Simulation summary

MnCdCl₄, 2D sheet by WC (remark: doubtful) => average electron effective mass 1.38 m0
ordered Cs₀.₅Na₁.₅O (C2/m) by DFT (LDA) => average electron effective mass 0.32 m0
ordered LuAl₀.₅Ga₀.₅O₃ (R3) by DFT-r2SCAN => average electron effective mass 0.41 m0
ordered Cs₀.₅K₀.₅B₃H₃ (F4̄3m) by DFT-PBE => average electron effective mass 0.84 m0